First-principles data

| Crystal | Functional | Shortest interfacial Ti–N bond, adsorbate Ti to surface N [Å] | Minimum Ti-Ti bond length between adsorbate and surface [Å] | Shortest interfacial O–Ti bond, adsorbate O to surface Ti [Å] | d(C–C) in the adsorbate [Å] | Longest titanium-oxygen bond length in the adsorbate [Å] | Longest carbon-oxygen bond length in the adsorbate [Å] |
|---|---|---|---|---|---|---|---|
| TiO(CH3CH(CH3)O)3 adsorbed on the (100) surface of TiN terminated by both N and Ti | rev-vdW-DF2 | 1.90 | 2.80 | 1.89 | 1.53 | 2.06 | 1.43 |